LAK on r2SCAN geometries run on In2O3 in the amorphous phase, O atom (bonded to 5 In; 2.95 Å from the defect) at an O vacancy (charge 0; the missing O was bonded to 3 In; nearest metals In at 1.5 Å, In at 1.8 Å, In at 3.0 Å, In at 3.6 Å and In at 3.7 Å) (remark: such values missed their lab check; a learned potential made the glass) finished: quadrupole coupling C_Q of ¹⁷O = -1.06 MHz
r2SCAN meta-GGA run on low-density amorphous structure of InGaZnO4 at 5.24 grams per cubic centimetre, O atom (bonded to 2 Ga and 1 Zn at 1.84 to 2.02 Å), defect-free, quenched sample 7 (remark: such values missed their lab check; a learned potential made the glass) finished: quadrupole coupling C_Q of ¹⁷O = 5.33 MHz, field-gradient asymmetry η = 0.41
LAK on r2SCAN geometries run on amorphous In-Ga-Zn oxide (In:Ga:Zn = 1:3:2), O atom (bonded to 3 Ga; 3.23 Å from the defect) at interstitial H (charge -1; as a hydroxyl; nearest metals Zn at 2.4 Å, Zn at 2.5 Å, Zn at 2.8 Å, In at 2.9 Å and Ga at 2.9 Å) (remark: such values missed their lab check; a learned potential made the glass; metals trap two of the electrons, and in HSE06 such forms are almost never as stable as charge +1) finished: quadrupole coupling C_Q of ¹⁷O = 5.38 MHz
HSE06 on r2SCAN geometries run on amorphous oxide of In and Ga in the atomic ratio 3:1, O atom (bonded to 3 In and 1 Ga; 3.63 Å from the defect) at an O vacancy (charge 0; the missing O was bonded to 2 In and 1 Ga; nearest metals Ga at 1.6 Å, In at 2.0 Å, In at 2.6 Å, In at 2.9 Å and In at 3.7 Å) (remark: such values missed their lab check; a learned potential made the glass) finished: quadrupole coupling C_Q of ¹⁷O = -2.40 MHz
LAK on r2SCAN geometries run on amorphous multicomponent oxide with In, Ga and Zn cations in a mole ratio of 1:1:4, O atom (bonded to 2 In and 2 Zn; 3.09 Å from the defect) at an O vacancy holding one H (charge -1; as H on metal; the missing O was bonded to 1 In and 2 Zn; nearest metals Zn at 1.9 Å, Zn at 1.9 Å, In at 2.5 Å, Zn at 3.0 Å and Ga at 3.1 Å) (remark: such values missed their lab check; a learned potential made the glass; metals trap two of the electrons, and in HSE06 such forms are almost never as stable as charge +1; includes a lasting rearrangement of the glass) finished: quadrupole coupling C_Q of ¹⁷O = 2.11 MHz
r2SCAN meta-GGA run on amorphous In-Zn oxide (In:Zn = 1:5), O atom (bonded to 4 Zn at 1.91 to 2.17 Å), defect-free, quenched sample 2 (remark: such values missed their lab check; a learned potential made the glass) finished: quadrupole coupling C_Q of ¹⁷O = 2.41 MHz, field-gradient asymmetry η = 0.53
LAK on r2SCAN geometries run on amorphous In-Ga-Zn oxide (In:Ga:Zn = 4:2:3), O atom (bonded to 3 In and 1 Zn; 3.39 Å from the defect) at an O vacancy holding two H (charge +2; as one H on metal and a hydroxyl; the missing O was bonded to 3 In; nearest metals In at 2.0 Å, In at 2.2 Å, In at 2.2 Å, Ga at 3.0 Å and Zn at 3.1 Å) (remark: such values missed their lab check; a learned potential made the glass) finished: quadrupole coupling C_Q of ¹⁷O = -2.60 MHz
r2SCAN with semicore states run on amorphous In-Ga-Zn oxide (In:Ga:Zn = 1:1:2), O atom (bonded to 2 In, 1 Ga and 1 Zn at 1.94 to 2.23 Å), defect-free, quenched sample 3 (remark: such values missed their lab check; a learned potential made the glass) finished: quadrupole coupling C_Q of ¹⁷O = -3.66 MHz
HSE06 on r2SCAN geometries run on amorphous In-Ga-Zn oxide (In:Ga:Zn = 3:1:2), O atom (of a hydroxyl; neighbours Ga at 1.91 Å (which has 4 O), Zn at 1.92 Å (4 O); H at 0.988 Å; 0.99 Å from the defect) at interstitial H (charge +1; as a hydroxyl; nearest metals Zn at 2.2 Å, Ga at 2.5 Å, Ga at 2.8 Å, Zn at 2.8 Å and In at 3.0 Å) (remark: such values missed their lab check; a learned potential made the glass) finished: quadrupole coupling C_Q of ¹⁷O = -5.41 MHz, field-gradient asymmetry η = 0.33
HSE06 on r2SCAN geometries run on amorphous multicomponent oxide with In, Ga and Zn cations in a mole ratio of 1:3:6, O atom (bonded to 1 In and 3 Zn; 2.82 Å from the defect) at an O vacancy holding one H (charge -1; as H on metal; the missing O was bonded to 2 Ga and 1 Zn; nearest metals Ga at 1.8 Å, Zn at 2.0 Å, Ga at 2.4 Å, Zn at 2.5 Å and Zn at 3.1 Å) (remark: such values missed their lab check; a learned potential made the glass; it may ionize in a larger cell; metals trap two of the electrons, and in HSE06 such forms are almost never as stable as charge +1) finished: quadrupole coupling C_Q of ¹⁷O = 2.12 MHz
HSE06 on r2SCAN geometries run on Ga2O3 in the amorphous phase, O atom (neighbours Ga at 1.87 Å (which has 5 O), Ga at 1.89 Å (5 O), Ga at 1.89 Å (4 O); 2.71 Å from the defect) at an O vacancy (charge +2; the missing O was bonded to 3 Ga; nearest metals Ga at 1.9 Å, Ga at 2.1 Å, Ga at 2.3 Å, Ga at 3.0 Å and Ga at 3.1 Å) (remark: such values missed their lab check; a learned potential made the glass; includes a lasting rearrangement of the glass) finished: quadrupole coupling C_Q of ¹⁷O = 5.57 MHz, field-gradient asymmetry η = 0.59
HSE06 on r2SCAN geometries run on amorphous multicomponent oxide with In, Ga and Zn cations in a mole ratio of 2:1:1, O atom (bonded to 1 In, 1 Ga and 2 Zn; 3.03 Å from the defect) at an O vacancy holding one H (charge -1; as H on metal; the missing O was bonded to 3 In and 1 Zn; nearest metals Zn at 1.8 Å, In at 2.2 Å, In at 2.7 Å, In at 2.8 Å and In at 3.4 Å) (remark: such values missed their lab check; a learned potential made the glass; it may ionize in a larger cell; metals trap two of the electrons, and in HSE06 such forms are almost never as stable as charge +1) finished: quadrupole coupling C_Q of ¹⁷O = 2.62 MHz